First-principles data

Crystal, Symmetry, Case, Theory, Remark, Result
monoclinic gallia, -, "Se-for-O substitution, energetically preferred configuration in each charge state", HSE06, not checked against measurements, "variation in defect formation energy with Fermi level at the top of the valence band, charge state +2, isotropic volume change of -1.5% 234 meV; variation in defect formation energy with Fermi level at the top of the valence band, charge state +2, isotropic volume change of +1.5% -234 meV; strain-induced shift in formation energy under -2% in-plane biaxial strain on (001), q = +2, E_F = E_VBM 273 meV; strain-induced shift in formation energy under +2% in-plane biaxial strain on (001), q = +2, E_F = E_VBM -77 meV; formation energy change ΔE_form at the VBM for defect charge +2 (uniaxial stress ∥ [100], -1% strain) -23 meV; formation energy change ΔE_form at the VBM for defect charge +2 (uniaxial stress ∥ [100], +1% strain) 26 meV"
α-quartz silicon(IV) oxide, -, "complex formed by a C-for-O substitution and a B-for-Si substitution, energetically preferred configuration in each charge state", HSE06, the supercell may bias an open shell's anisotropy; not checked against measurements, "formation energy relative to the unstrained crystal at -1.5% hydrostatic volume strain, defect charge 0 -51 meV; formation energy relative to the unstrained crystal at +1.5% hydrostatic volume strain, defect charge 0 64 meV; ΔE_form (-2% biaxial strain, (001) plane, q = 0) -297 meV; ΔE_form (+2% biaxial strain, (001) plane, q = 0) 387 meV; strain-induced shift in formation energy for the lowest-energy defect orientation, uniaxial stress along [100], -1% strain, q = 0 -150 meV; strain-induced shift in formation energy for the lowest-energy defect orientation, uniaxial stress along [100], +1% strain, q = 0 38 meV"
monoclinic ZrO2, P21/c, "Si on Zr's site next to interstitial O, in its lowest form at each charge", HSE06, the supercell may bias an open shell's anisotropy; not checked against measurements, "variation in defect formation energy with Fermi level at the top of the valence band, charge state +1, isotropic volume change of -1.5% -2 meV; variation in defect formation energy with Fermi level at the top of the valence band, charge state +1, isotropic volume change of +1.5% -13 meV; strain-induced shift in formation energy under -2% in-plane biaxial strain on (001), q = +1, E_F = E_VBM -383 meV; strain-induced shift in formation energy under +2% in-plane biaxial strain on (001), q = +1, E_F = E_VBM 193 meV; formation energy change ΔE_form at the VBM for defect charge +1 (uniaxial stress ∥ [100], -1% strain) -71 meV; formation energy change ΔE_form at the VBM for defect charge +1 (uniaxial stress ∥ [100], +1% strain) 71 meV"
copper (Cu), -, substitutional Mo impurity, PBEsol, this method missed its lab check, "ΔE_f at a hydrostatic volume change ΔV/V_0 = -1.5% 88 meV; ΔE_f at a hydrostatic volume change ΔV/V_0 = +1.5% -82 meV; change in defect formation energy at -2% biaxial strain in the (111) plane 142 meV; change in defect formation energy at +2% biaxial strain in the (111) plane -144 meV; formation energy change ΔE_form (uniaxial stress ∥ [100], -1% strain) 6 meV; formation energy change ΔE_form (uniaxial stress ∥ [100], +1% strain) -14 meV"
3C-carborundum, "F4̄3m, #216", "Nb-for-Si substitution, energetically preferred configuration in each charge state", HSE06, not checked against measurements, "variation in defect formation energy with Fermi level at the top of the valence band, charge state +1, isotropic volume change of -1.5% 157 meV; variation in defect formation energy with Fermi level at the top of the valence band, charge state +1, isotropic volume change of +1.5% -151 meV; strain-induced shift in formation energy under -2% in-plane biaxial strain on (001), q = +1, E_F = E_VBM 343 meV; strain-induced shift in formation energy under +2% in-plane biaxial strain on (001), q = +1, E_F = E_VBM -136 meV; formation energy change ΔE_form at the VBM for defect charge +1 (uniaxial stress ∥ [110], -1% strain) 137 meV; formation energy change ΔE_form at the VBM for defect charge +1 (uniaxial stress ∥ [110], +1% strain) -36 meV"
CsCl-type ruthenium monoaluminide, -, Sb-for-Ru substitution, PBEsol, not checked against measurements, "ΔE_f at a hydrostatic volume change ΔV/V_0 = -1.5% 187 meV; ΔE_f at a hydrostatic volume change ΔV/V_0 = +1.5% -185 meV; change in defect formation energy at -2% biaxial strain in the (001) plane 258 meV; change in defect formation energy at +2% biaxial strain in the (001) plane -256 meV; formation energy change ΔE_form (uniaxial stress ∥ [100], -1% strain) 44 meV; formation energy change ΔE_form (uniaxial stress ∥ [100], +1% strain) -44 meV"
MgO, Fm-3m, "vacancy of O next to a vacancy of O, in its lowest form at each charge", HSE06, the pair may not be bound; a doubtful electronic state; not checked against measurements, "variation in defect formation energy with Fermi level at the top of the valence band, charge state +2, isotropic volume change of -1.5% 100 meV; variation in defect formation energy with Fermi level at the top of the valence band, charge state +2, isotropic volume change of +1.5% -107 meV; change in defect formation energy at -2% biaxial strain in the (001) plane, most favorable orientation, charge state +2, Fermi level at the VBM 258 meV; change in defect formation energy at +2% biaxial strain in the (001) plane, most favorable orientation, charge state +2, Fermi level at the VBM -156 meV; change in defect formation energy at -1% strain under uniaxial stress along [110] for charge state +2, most favorable orientation, Fermi level at the VBM 100 meV; change in defect formation energy at +1% strain under uniaxial stress along [110] for charge state +2, most favorable orientation, Fermi level at the VBM 37 meV"
sapphire (aluminium oxide), -, "N in an interstitial position, energetically preferred configuration in each charge state", HSE06, the supercell may bias an open shell's anisotropy; not checked against measurements, "formation energy relative to the unstrained crystal at -1.5% hydrostatic volume strain, defect charge 0 260 meV; formation energy relative to the unstrained crystal at +1.5% hydrostatic volume strain, defect charge 0 -256 meV; ΔE_form (-2% biaxial strain, (001) plane, q = 0) 624 meV; ΔE_form (+2% biaxial strain, (001) plane, q = 0) -603 meV; strain-induced shift in formation energy for the lowest-energy defect orientation, uniaxial stress along [100], -1% strain, q = 0 65 meV; strain-induced shift in formation energy for the lowest-energy defect orientation, uniaxial stress along [100], +1% strain, q = 0 -186 meV"
cobalt metal (Co), "Fm3̄m, #225", substitutional W impurity, RPBE, this method missed its lab check, "ΔE_f at a hydrostatic volume change ΔV/V_0 = -1.5% 73 meV; ΔE_f at a hydrostatic volume change ΔV/V_0 = +1.5% -69 meV; change in defect formation energy at -2% biaxial strain in the (111) plane 154 meV; change in defect formation energy at +2% biaxial strain in the (111) plane -120 meV; formation energy change ΔE_form (uniaxial stress ∥ [100], -1% strain) 13 meV; formation energy change ΔE_form (uniaxial stress ∥ [100], +1% strain) -12 meV"
aluminium nitride (AlN), -, "complex formed by an Al-site vacancy and an O-for-N substitution, energetically preferred configuration in each charge state", HSE06, the spin is unsure; not checked against measurements, "formation energy relative to the unstrained crystal at -1.5% hydrostatic volume strain, defect charge 0 38 meV; formation energy relative to the unstrained crystal at +1.5% hydrostatic volume strain, defect charge 0 -53 meV; ΔE_form (-2% biaxial strain, (001) plane, q = 0) 68 meV; ΔE_form (+2% biaxial strain, (001) plane, q = 0) -182 meV; strain-induced shift in formation energy for the lowest-energy defect orientation, uniaxial stress along [100], -1% strain, q = 0 -12 meV; strain-induced shift in formation energy for the lowest-energy defect orientation, uniaxial stress along [100], +1% strain, q = 0 -42 meV"
zinc-blende ZnS, -, "S-site vacancy, energetically preferred configuration in each charge state", HSE06, not checked against measurements, "variation in defect formation energy with Fermi level at the top of the valence band, charge state +2, isotropic volume change of -1.5% 152 meV; variation in defect formation energy with Fermi level at the top of the valence band, charge state +2, isotropic volume change of +1.5% -153 meV; change in defect formation energy at -2% biaxial strain in the (001) plane, most favorable orientation, charge state +2, Fermi level at the VBM 258 meV; change in defect formation energy at +2% biaxial strain in the (001) plane, most favorable orientation, charge state +2, Fermi level at the VBM 1 meV; change in defect formation energy at -1% strain under uniaxial stress along [110] for charge state +2, most favorable orientation, Fermi level at the VBM 124 meV; change in defect formation energy at +1% strain under uniaxial stress along [110] for charge state +2, most favorable orientation, Fermi level at the VBM 6 meV"
diamond cubic Si, Fd-3m, "Pd on Si's site, in its lowest form at each charge", HSE06, -, "variation in defect formation energy with Fermi level at the top of the valence band, charge state +1, isotropic volume change of -1.5% -11 meV; variation in defect formation energy with Fermi level at the top of the valence band, charge state +1, isotropic volume change of +1.5% 9 meV; change in defect formation energy at -2% biaxial strain in the (001) plane, most favorable orientation, charge state +1, Fermi level at the VBM -107 meV; change in defect formation energy at +2% biaxial strain in the (001) plane, most favorable orientation, charge state +1, Fermi level at the VBM 79 meV; change in defect formation energy at -1% strain under uniaxial stress along [110] for charge state +1, most favorable orientation, Fermi level at the VBM 35 meV; change in defect formation energy at +1% strain under uniaxial stress along [110] for charge state +1, most favorable orientation, Fermi level at the VBM -28 meV"